Computed values

## dissociative electron capture by gaseous RuF(CO)₂ to give Ru(CO)₂⁻ and atomic fluorine
CCSD(T)//ωB97X-D3(BJ) results
remark: not checked against measurements
thermochemical threshold energy at 0 K: 3.39 eV

## AuCu3-type YIn₃ in Pm-3m, cubic, single-crystalline, (111) top surface, I ∥ [10-1], specularity parameter p = 0 at all surfaces
r2SCAN + a Boltzmann size-effect model results
remark: not checked against measurements; its bulk resistivity comes from a calculation that missed its lab check
square-wire resistivity at 295 K (5 nm wide): 33.1 μΩ cm
square-wire resistivity at 295 K (10 nm wide): 23.4 μΩ cm
square-wire resistivity at 295 K (20 nm wide): 18.3 μΩ cm

## β-Si3N4(0001) with 6.0 NH2 and 6.0 NH per nm², C atom (in C9H17N2Zr; bonded to H, 2 C and Zr; one of 5 alike) of the adsorbed product of the step N-H* + ZrCp(NMe2)3 → N-Zr(C5H5)(NMe2)2* + HNMe2, coverage 0.67 per nm²
PBEsol ΔSCF on r2SCAN+rVV10 geometries results
remark: its lab check passed, but had no case like this; the product may have lower forms
core-level C 1s binding energy (from the vacuum level of the adsorbate-free surface, calibrated to one measured line): 289.00 eV

## 3C-SiC, Ta_C, q = +3, Ta relaxed off-site to a vacancy–interstitial-like geometry, no electron–phonon scattering, defect density 1e20 cm⁻³
HSE06 (partly with r2SCAN force constants) + T-matrix and Boltzmann transport results
remark: the same calculation in r2SCAN missed its lab check on dopants that give free carriers; the defect's scattering is probably a little low; may not be converged in the phonon mesh
lattice thermal conductivity at 200 K: 141 W/(m K)
lattice thermal conductivity at 400 K: 100 W/(m K)
lattice thermal conductivity at 600 K: 80.7 W/(m K)

## tellurium-doped ZrO₂ in the polar Pca2_1 phase, Te on 6.25% of cation sites, zero stress, single Zr₃₀Te₂O₆₄ SQS cell, homogeneous polarization switching with polar and spacer layers interchanged
GGA-PBEsol results
remark: not checked against measurements
energy of the reversed state relative to the start, with the dopants left in place: 0.0 meV per formula unit
spontaneous polarization (half the charge switched along c): 50.4 μC/cm²

## gas-phase reaction ScCl2Br → ScCl2 + Br
PBE0-D3(BJ) results
Sc-Br distance to the leaving ligand in the reactant: 2.421 Å
total Wiberg-Mayer bond order to the leaving ligand: 0.96
relaxed force constant of the bond that breaks: 187 N/m
Bader charge on the leaving ligand in the reactant: -0.65 e
electronic dissociation energy to unrelaxed fragments: 446 kJ/mol

## GeH(OH)₂⁺ + OH⁻ channel in the electron-impact ion-pair dissociation of gas-phase GeH(OH)₃
r2SCAN-D4//ωB97X-D3(BJ) results
remark: not checked against measurements
thermochemical threshold energy at 0 K: 10.26 eV

## amorphous SiO₂ film surface with an areal OH density of 4.1/nm², reaction O-H* + HfCp(NMe2)3 → O-Hf(C5H5)(NMe2)2* + HNMe2 (HfCp(NMe2)3 = (cyclopentadienyl)tris(dimethylamido)hafnium) at a full inhibitor layer of pivalic acid (bound by tBuCOOH + OH* → C5H9O2* + H2O; 2.8 per nm²), less one molecule per cell,, 10 Pa gas pressure, 1.45 nm² cell
transition-state theory on rev-vdW-DF2//r2SCAN+rVV10 results
remark: not checked against measurements; an unconfirmed saddle; one patch of a glass that a learned potential made; the separated products may be too high; the slab has a lower form; with estimated vibrations
log10 of the net rate per site in s⁻¹, ignoring competing reactions (150 °C): -5.5
log10 of the net rate per site in s⁻¹, ignoring competing reactions (250 °C): -5.4
log10 of the net rate per site in s⁻¹, ignoring competing reactions (350 °C): -5.3